CsCl-type AlPd
functional: RPA@r²SCAN
formation energy: -0.90 eV per atom
measured: AlPd (phase not stated): formation enthalpy -180 kJ/mol